First-principles data

Within r2SCAN+rVV10, a C atom (bonded to 3 H and Al, and to Ru of the surface; one of 2 alike) of intact adsorbed AlMe2Cl on clean (0001) surface of ruthenium (coverage 0.99 × 10¹⁴ cm⁻²) (remark: at best metastable, as a reacted form is lower) is found to have a smallest bonded C–H distance of 1.09 Å, a longest C–H bond length of 1.11 Å, a bond distance R(C–Al) of 2.00 Å, a C(adsorbate)-Ru(surface) bond distance of 2.53 Å and a height along the surface normal, measured from the adsorbate-free slab's topmost heavy atom of 2.6 Å. Within r2SCAN+rVV10, a C atom (bonded to 3 H and C) of intact adsorbed RuCpEt(CO)2 on O(2×1)/Mo(110) with threefold-hollow adsorption at θ_O = 0.5 (coverage 0.89 × 10¹⁴ cm⁻²) is found to have a smallest bonded C–H distance of 1.09 Å, a longest C–H bond length of 1.10 Å, a bond length d(C-C) of 1.51 Å and a height along the surface normal, measured from the adsorbate-free slab's topmost heavy atom of 3.1 Å. A C atom (bonded to 2 H and 2 C; one of 2 alike) of gaseous di-sec-butylamine (HNsBu2) (molecule in isolation) was studied in r2SCAN+rVV10, where its smallest bonded C–H distance equals 1.09 Å, its longest C–H bond length equals 1.10 Å, its C-C bond length (min) equals 1.52 Å and its longest C–C bond length equals 1.53 Å. A C atom (in C2H5; bonded to 2 H and C, and to Si of the surface; one of 2 alike) of reacted AlEt3 (split into C2H5Al (on Co and Si) and 2 × C2H5 (on Si)) on clean CoSi2(111) with the surface stacking sequence Si/Co/Si (coverage 0.91 × 10¹⁴ cm⁻²) was studied in r2SCAN+rVV10 (remark: other products may be lower), where its smallest bonded C–H distance equals 1.09 Å, its longest C–H bond length equals 1.10 Å, its bond length d(C-C) equals 1.52 Å, its C(adsorbate)-Si(surface) bond distance equals 1.92 Å and its height along the surface normal, measured from the adsorbate-free slab's topmost heavy atom equals 1.9 Å. Within r2SCAN+rVV10, a C atom (in CH3; bonded to 3 H, and to Si of the surface) of reacted AlMe2(OiPr) (split into C4H10AlO (on O) and CH3 (on Si)) on OH-terminated amorphous SiO2 (4.1 OH nm⁻²) (coverage 0.69 × 10¹⁴ cm⁻²) (remark: one small patch, and a learned potential made the glass; the surface is metastable, as it has a lower form; other products may be lower) is found to have a smallest bonded C–H distance of 1.09 Å, a longest C–H bond length of 1.10 Å, a C(adsorbate)-Si(surface) bond distance of 1.85 Å and a height along the surface normal, measured from the adsorbate-free slab's topmost heavy atom of -2.0 Å. Within r2SCAN+rVV10, a C atom (in C2H6N; bonded to 3 H and N; one of 2 alike) of the adsorbed product of the step Ta(NMe2)5 → Ta(NMe2)4* + NMe2* on clean amorphous InGaZnO4 surface (coverage 0.86 × 10¹⁴ cm⁻²) (remark: one small patch, and a learned potential made the glass; the product may have lower forms) is found to have a smallest bonded C–H distance of 1.09 Å, a longest C–H bond length of 1.10 Å, a bond distance R(C–N) of 1.47 Å and a height along the surface normal, measured from the adsorbate-free slab's topmost heavy atom of 1.5 Å. Within r2SCAN+rVV10, a C atom (bonded to 2 H, N and C; one of 2 alike) of intact adsorbed HNEt2 on bare NiAl(110) (coverage 1.08 per nm²) is found to have a smallest bonded C–H distance of 1.09 Å, a longest C–H bond length of 1.10 Å, a bond distance R(C–N) of 1.48 Å, a bond length d(C-C) of 1.52 Å and a height along the surface normal, measured from the adsorbate-free slab's topmost heavy atom of 3.0 Å. Within r2SCAN+rVV10, a C atom (bonded to 2 H, N and C; one of 2 alike) of gaseous ethylenediamine (molecule in isolation) is found to have a smallest bonded C–H distance of 1.09 Å, a longest C–H bond length of 1.10 Å, a bond distance R(C–N) of 1.46 Å and a bond length d(C-C) of 1.52 Å.